Calculated properties

When a surface Si atom (bonded to 4 Ni and Si, and to Pt of the adsorbate; 0.1 Å below the adsorbate-free surface's top heavy atom) beside reacted Pt(MeCp)Me3 (split into C2H6Pt (on Ni and Si), C6H7 (on Ni and Si) and CH3 (on Si)) on bare (010) surface of NiSi (space group Pnma, b < a and b < c) (coverage 0.89 per nm²) is calculated with r2SCAN+rVV10 (remark: the thin slab distorts; the surface is metastable, as it has a lower form; other products may be lower), the shortest Si–Ni bond is 2.34 Å, the maximum Si–Ni bond length is 2.38 Å, the bond distance R(Si–Si) is 2.47 Å and the d(Si–Pt_ads) is 2.30 Å.